DFT (PBEsol) gives LiPtAl2 in Fm-3m an elastic constant C44 of 112.2 GPa, a Poisson's ratio ν_H in the Hill approximation of 0.282, a speed of sound (longitudinal, polycrystalline) of 5.407 km/s, a transverse wave speed c_T in a polycrystalline solid of 2.980 km/s and a θ_D from the mean sound velocity of 412.7 K.